DFT results

[PBEsol] (001) face of silicon (2×1 structure, rest of the surface covered with H), band of the rock of SiH3 bonded to Ge (2 modes per cell) at the reacting site after the step SiH3Cl(g) → SiH3* + Cl* (at neighbouring atoms of two dimers in one row (bare Ge and bare Ge)), in-plane cell area of 2.4 nm² (remark: the product may have lower forms): harmonic wavenumber (intensity-weighted mean) = 482 cm-1
[RPBE//r2SCAN+rVV10] bare Ru(0001), reaction MoCp2H2 → C10H11Mo* + H* (by C-H scission; MoCp2H2 = bis(cyclopentadienyl)dihydridomolybdenum), 1.01 nm² cell (remark: r2SCAN+rVV10 missed its lab check on barriers; crowded by its periodic images): transition-state energy (relative to the separated reactants) = -0.35 eV
[LAK on r2SCAN geometries] amorphous InGaZnO₄, Zn atom (bonded to 5 O at 2.03 to 2.35 Å), defect-free quenched configuration #5 (remark: such values missed their lab check; a learned potential made the glass): quadrupole coupling C_Q of ⁶⁷Zn = -7.6 MHz
[r2SCAN+rVV10 on rescaled PBEsol geometries] Al (aluminium) (space group Fm3̄m), ledge along [011] on the (100)-oriented surface, unreconstructed, monatomic step, from vicinal (5 1̄ 1), terrace width 7.1 Å (remark: such dipoles came out smaller than the few measured ones): step dipole moment per period (positive if it lowers the work function) = 0.045 D
[r2SCAN + defect scattering theory] AlAu (space group P2₁/m), interstitial gold, cell_angle_beta 92 (remark: not checked against measurements): residual resistivity in the dilute limit (averaged over directions) = 11.2 μΩ cm per at.%, residual resistivity in the dilute limit (along a) = 14.6 μΩ cm per at.%, residual resistivity in the dilute limit (along b) = 11.6 μΩ cm per at.%, residual resistivity in the dilute limit (along c) = 7.32 μΩ cm per at.%
[rev-vdW-DF2//r2SCAN+rVV10] amorphous SiO₂ with 4.1×10¹⁴ OH/cm², inhibitor layer of (dimethylamino)dimethyl(3,3,3-trifluoropropyl)silane (bound by SiMe2(C2H4CF3)(NMe2) + H* → SiC5H10F3* + C2H7N), A = 1.45 nm² per cell (remark: r2SCAN+rVV10 missed its lab check on layers' densities and losses; one patch of a glass that a learned potential made; the slab has a lower form): reaction energy per added molecule (from 0 to 0.7 per nm²) = -1.13 eV, reaction energy per added molecule (from 0.7 to 1.4 per nm²) = -0.99 eV, reaction energy per added molecule (from 1.4 to 2.1 per nm²) = -0.96 eV, reaction energy per added molecule (from 2.1 to 2.8 per nm²) = -0.49 eV
[LAK on r2SCAN geometries] amorphous In-Ga oxide (In:Ga = 2:1), O atom (neighbours Ga at 1.87 Å (which has 4 O), In at 2.10 Å (3 O), In at 2.22 Å (6 O), In at 2.56 Å (6 O); 4.02 Å from the defect) at an O vacancy holding one H (charge 0; as H on metal; the missing O was bonded to 2 In and 2 Ga; nearest metals Ga at 1.9 Å, Ga at 2.1 Å, In at 2.2 Å, In at 2.6 Å and Ga at 3.4 Å) (remark: a learned potential made the glass; it may ionize in a larger cell; this form is never the stable one in HSE06): net s spin on the atom (in its PAW sphere) = 0.005 electrons, net p spin on the atom (in its PAW sphere) = 0.047 electrons
[r2SCAN+rVV10] orthorhombic antipolar ZrO₂ (space group No. 61, Pbca) containing strontium on 3.12% of its cation sites and charge-balancing oxygen vacancies on 1.56% of its O sites, coherent with the (111) plane of the polar phase at +3% biaxial strain, in its own most stable orientation, one SQS supercell (Zr₃₁SrO₆₃): mean Bader charge of Sr = 1.61 e, mean Bader charge of Zr = 2.69 e, mean Bader charge of O = -1.35 e
[transition-state theory on r2SCAN-D4//PBE0-D3(BJ)] gas-phase reaction SiF3(NHEt) → SiF3(NH2) + C2H4 (remark: not checked against measurements): log10 of the high-pressure rate constant in s⁻¹ (200 °C) = -18.6, log10 of the high-pressure rate constant in s⁻¹ (300 °C) = -13.0, log10 of the high-pressure rate constant in s⁻¹ (400 °C) = -9.0
[optB88-vdW//rev-vdW-DF2] reaction Co(tmeda)Cl2* + H* → Co(tmeda)Cl* + HCl* on Al/Co-terminated CoAl(110), tmeda: tetramethylethylenediamine (remark: this method puts whole depositions too far uphill): reaction energy (each species adsorbed separately) = 1.02 eV
[rev-vdW-DF2] adsorbate-free α-Al₂O₃(0001), ordered monolayer of the thiol C6H6S (R-SH → RS* + H*, R = phenyl, H* on a surface anion), 5.11 molecules/nm², 2 per cell (remark: this kind of calculation missed its lab check): monolayer thickness (from the uncoated surface's top atom to the molecules', not counting H) = 6.6 Å
[harmonic transition-state theory on RPBE//rev-vdW-DF2] CH₃CH₂CH₂* dissociation into CH₃CH₂CH* and H* on the Si-terminated C49-TiSi₂(021) surface (a < c < b): log10 of the forward rate constant in s⁻¹ (200 °C) = 2.8, log10 of the forward rate constant in s⁻¹ (300 °C) = 4.5, log10 of the forward rate constant in s⁻¹ (400 °C) = 5.8, log10 of the backward rate constant in s⁻¹ (300 °C, per site at unit coverages) = 8.7
[r2SCAN on r2SCAN+rVV10 geometries] free-standing ZrO₂ slab (parent phase: polar orthorhombic Pca21, orientation: (111), cation layers: 5), bulk P along [001], 1 surface oxygen per face per 46 Å² cell replaced, each by 2 chlorine atoms (remark: not checked against measurements; includes the effect of the field from its faces' net charge; it may have no barrier to the lower form; only metastable): excess energy per surface area (mean of both faces, relative to the crystal and free HCl and H2O at 0 K) = 0.718 J/m², energy relative to the bulk monoclinic (P21/c) phase and free HCl and H2O at 0 K = 255.1 meV per cation, energy change from the bare film (per O replaced by 2 Cl, taking up HCl and giving off H2O, negative if favorable) = -1.800 eV
[r2SCAN with semicore states] amorphous In-Ga-Zn oxide (In:Ga:Zn = 5:1:3), O atom (bonded to 2 In and 1 Ga at 1.83 to 2.12 Å), defect-free, quenched sample 2 (remark: such values missed their lab check; a learned potential made the glass): quadrupole coupling C_Q of ¹⁷O = 4.78 MHz
[rev-vdW-DF2] elementary step Mo(HF)(NH)* → Mo(NH)* + HF* on the Mo/N termination of β-Mo₂N(001) (remark: this method puts whole depositions too far uphill; the program warned about an electronic state): reaction energy (each species adsorbed separately) = 0.22 eV
[r2SCAN+rVV10//rev-vdW-DF2] layer of adsorbed CH₃O on Si-terminated ZrSi₂(021) (lattice parameters c < a < b), in-plane cell area 0.92 nm² (remark: not checked against measurements; the surface itself rearranges; lies above a mixture of thinner and denser layers in rev-vdW-DF2): mean formation energy per adsorbate (4.4 per nm², against CH4(g), H2O(g) and H2(g)) = -0.20 eV
[HSE06] oxygen vacancy near the a-SiO₂/a-InGaZnO₄ interface (model 2), 3.4 Å from interface 2 on the amorphous InGaZnO₄ side (remark: one site in one model; a metastable level; the glass itself may hold the carrier; includes a wider rearrangement of the stack; a lower structure may be missing; this method missed its lab check): transition level above valence band of amorphous InGaZnO4 (+2/+1) = 2.45 eV
[r2SCAN] P42/nmc-phase HfO₂ with 3.12% Si cation substitution and uncompensated vacancies on 3.12% of the O sites, stress-free, Hf₃₁SiO₆₂ SQS supercell, one configuration (remark: not checked against measurements; the tetragonal cell is distorted, and is tetragonal only on average; the atoms moved further after the cell was relaxed, which leaves some stress): shortest edge of the pseudocubic cell = 5.049 Å, middle edge of the pseudocubic cell = 5.053 Å, longest edge of the pseudocubic cell = 5.184 Å
[HSE06] zinc blende Si₀.₅Ge₀.₅, germanium-site boron complexed with a hydrogen interstitial, an ordered alloy, charge -1, spin 1/2, about C3v symmetry, nucleus: Si with 1 H at 1.75 Å and 3 Ge at 2.37 Å, with the most spin (remark: this charge is never the stable one; probably depends on the cell's size; the isotropic part lacks core polarization): isotropic ²⁹Si hyperfine coupling a = -169 MHz, axial ²⁹Si hyperfine coupling b (A∥ = a + 2b) = -30.0 MHz
[transition-state theory on rev-vdW-DF2//r2SCAN+rVV10 (no better than guessing on published processes)] clean TiN(100) vs. amorphous Si₃N₄ (4.3 NH₂/nm², 4.3 NH/nm²), initial uptake of bis(ethylcyclopentadienyl)ruthenium after the inhibitor dichlorodimethylsilane (100 Pa; a layer with a one-molecule gap in each cell wherever it stays), precursor pressure of 10 Pa (remark: this method missed its lab check on sticking probabilities; first steps on ideal surfaces, not a film's selectivity; one patch of a glass that a learned potential made; the limits are for a further step that takes 1 s or no time; the slab has a lower form; this approach missed its lab check on selectivity; uptake on TiN(100) may be too high): lower limit of log10 of the uptake rate on TiN(100) over that on Si3N4 (150 °C) = 18.1, lower limit of log10 of the uptake rate on TiN(100) over that on Si3N4 (250 °C) = 14.7, lower limit of log10 of the uptake rate on TiN(100) over that on Si3N4 (350 °C) = 12.5, upper limit of log10 of the uptake rate on TiN(100) over that on Si3N4 (150 °C) = 21.9, upper limit of log10 of the uptake rate on TiN(100) over that on Si3N4 (250 °C) = 17.8, upper limit of log10 of the uptake rate on TiN(100) over that on Si3N4 (350 °C) = 15.1
[r2SCAN-D4//PBE0-D3(BJ)] gas-phase reaction Cd(NMe2) → Cd + NMe2 (remark: not checked against measurements): bond dissociation enthalpy at 298 K = 23.3 kJ/mol
[RPBE on r2SCAN geometries] substitutional Ag on the Nb site in amorphous NbN, sample mean, one value per site (remark: not checked against measurements; a learned potential made the glass): substitution energy (against bulk Ag and bulk Nb) = 3.21 eV
[r2SCAN+rVV10] wurtzite-type AlN with gallium substituted on 16.7% and yttrium on 16.7% of the cation sites, stress-free, Al₃₂Ga₈Y₈N₄₈ SQS supercell, one configuration: mean Bader charge of Al = 2.49 e, mean Bader charge of Ga = 1.62 e, mean Bader charge of Y = 1.97 e, mean Bader charge of N = -2.26 e
[B2GP-PLYP-D3(BJ)//ωB97X-D3(BJ)] gas-phase dissociative ionization e⁻ + i-C4H10 → tBu⁺ + H + 2 e⁻, parent molecule: isobutane (remark: this method's mean absolute error is over its lab check's limit): thermochemical threshold energy at 0 K = 10.68 eV